DFT results

We ran r2SCAN+rVV10 on the reaction O-[C3H9Si]* + MoF6 → O-MoF5* + [C3H9Si]F at a full inhibitor layer of (dimethylamino)trimethylsilane (bound by SiMe3(NMe2) + H* → SiC3H9* + C2H7N; 2.7 per nm²), less one molecule per cell, on a-Al₂O₃ with an OH site density of 7.2 sites/nm² (1.11 nm² supercell) (remark: an unconfirmed saddle; one patch of a glass that a learned potential made; the slab has a lower form) and found that its transition-state Si–F distance (reacting atoms) is 1.98 angstrom, its transition-state Mo–O distance (reacting atoms) is 1.97 angstrom, its transition-state Si–O distance (reacting atoms) is 1.94 angstrom and its transition-state Mo–F distance (reacting atoms) is 1.98 angstrom.

We ran r2SCAN+rVV10 on the reaction O-[C3H9Si]* + MoF6 → O-MoF5* + [C3H9Si]F at a full inhibitor layer of (dimethylamino)trimethylsilane (bound by SiMe3(NMe2) + H* → SiC3H9* + C2H7N; 2.8 per nm²), less one molecule per cell, on a-SiO₂ with an OH site density of 4.1 sites/nm² (1.45 nm² supercell) (remark: an unconfirmed saddle; one patch of a glass that a learned potential made; the slab has a lower form) and found that its transition-state Si–F distance (reacting atoms) is 1.98 angstrom, its transition-state Mo–O distance (reacting atoms) is 2.15 angstrom, its transition-state Si–O distance (reacting atoms) is 2.04 angstrom and its transition-state Mo–F distance (reacting atoms) is 2.00 angstrom.